Calculated properties

Crystal  Symmetry  System  Theory  Force-theorem Curie point [K]
trigonal La₂Co₁₅Br₂  No. 147  transition: Curie  PBE force theorem, Monte Carlo  1050
tetragonal Mn₅Ni₈Cu₃Ga₄  No. 107  transition: Curie  PBE force theorem, Monte Carlo  559